low-density amorphous InGaZnO4 (5.24 g/cm³), O atom (neighbours Ga at 1.87 Å (which has 4 O), In at 2.06 Å (4 O), Zn at 2.14 Å (4 O); 2.46 Å from the defect) at an O vacancy (charge +2; the missing O was bonded to 2 Ga and 1 Zn; nearest metals Zn at 1.7 Å, Ga at 2.6 Å, Ga at 2.8 Å, Ga at 3.6 Å and Ga at 3.7 Å) by HSE06 on r2SCAN geometries (remark: such values missed their lab check; a learned potential made the glass; includes a lasting rearrangement of the glass) -> ¹⁷O NMR quadrupolar coupling parameter C_Q 7.33 MHz, asymmetry parameter of the nuclear quadrupole interaction 0.31